diamond cubic Si [Fd-3m], Pt on Si's site next to interstitial F, charge 0, spin 1/2, about Cs symmetry, nucleus: Si with 3 Si at 2.34 to 2.36 Å and 1 Pt at 2.35 Å, 2.35 Å from the atom with the most spin, mean of 2 alike by PBEsol on HSE06 geometries (remark: not a gapped ground state in this method; sensitive to the k-mesh) -> N↑ − N↓ in the atom's Voronoi cell 0.095 electrons